Calculated properties

r²SCAN on r²SCAN+rVV10 geometries predicts that a surface W atom (bonded to 10 W, and to N of the adsorbate; 0.1 Å above the adsorbate-free surface's top heavy atom; one of 2 alike) beside intact adsorbed N2H4 on W(110) (clean surface) (surface coverage 0.88 nm⁻²) has a ground-state Bader charge of W of 0.17 e and a Bader charge of W with the core hole (hole charge included) of -0.41 e.